We ran GFN1-xTB (tight binding) on a neutral Zr-on-Mo antisite in ZrMoSe$_4$ in P-6m2 (cell size N$_{atoms}$ = 24) (remark: doubtful: it relaxed to a cell whose proportions differ from the given one's by over 8%) and found that its DOS within ~0.4 eV of E$_F$ is 0.606 states/eV per atom. When δ-Pd2Al3 in P-3m1 is calculated with r²SCAN, the DOS within ~0.4 eV of E$_F$ is 0.227 states/eV per atom. We ran r²SCAN on Sb on the Ge site (next to 4 Ge) in ordered Sn$_{0.25}$Ge$_{0.75}$ in P3m1 (1-in-27 replacement) (remark: doubtful) and found that its DOS within ~0.4 eV of E$_F$ is 0.132 states/eV per atom. We ran GGA-PBEsol on SnSi$_5$GeC$_5$ in Pm and found that its DOS within ~0.4 eV of E$_F$ is 0.081 states/eV per atom, its arithmetic mean of the Voigt and Reuss shear moduli is 104.9 GPa, its E$_{VRH}$ is 258.6 GPa, its maximum phonon frequency at Γ (simulation cell) is 792.2 cm-1 and its mixing enthalpy with respect to Pm SnSi$_5$Ge$_6$ and Pm SnSi$_5$C$_6$ is 232.5 meV per atom. We ran GGA-PBE on Sn substituting for Tl in Li5TlIn in R3m (1 in 4) and found that its DOS within ~0.4 eV of E$_F$ is 0.326 states/eV per atom. We ran r²SCAN on N substituting for C in Si5C in I-4m2 (1 in 5) and found that its DOS within ~0.4 eV of E$_F$ is 0.103 states/eV per atom. When MnFe$_3$Ni$_4$ in I4/mmm is calculated with GGA-PBE, the DOS within ~0.4 eV of E$_F$ is 0.973 states/eV per atom, the DOS spin polarization near E$_F$ is -26.37 % and the maximum spin magnetic moment on a single atom is 3.008 Bohr magnetons. When Ga on the Pt site in Pt$_2$CuAl in P4/mmm (1-in-16 replacement) is calculated with DFT-LDA, the DOS within ~0.4 eV of E$_F$ is 0.238 states/eV per atom. When Hf$_4$C$_3$N in Pm-3m is calculated with GGA-PBE, the DOS within ~0.4 eV of E$_F$ is 0.186 states/eV per atom. When P on the C site in GeSiCSn in R3m (1-in-7 replacement) is calculated with GGA-PBE (remark: doubtful), the DOS within ~0.4 eV of E$_F$ is 0.139 states/eV per atom. We ran GGA-PBEsol on Al on the Si site in ThSiS in I4/mmm (1-in-10 replacement) (remark: doubtful) and found that its DOS within ~0.4 eV of E$_F$ is 0.284 states/eV per atom. When Ca substituting for La (next to 8 La, 2 Pb and 2 Sn) in La6PbSn in P4/mmm (8.33% Ca) is calculated with GGA-PBE, the DOS within ~0.4 eV of E$_F$ is 1.223 states/eV per atom.